Simulation summary

According to DFT (r2SCAN), a (010) slab of Zr5N2 (C2/c, monoclinic) has a surface formation energy of 2.1 J m⁻². At the DFT (r2SCAN) level, a (210) slab of normal spinel Zn2SnO4 shows a surface formation energy of 1.3 J m⁻².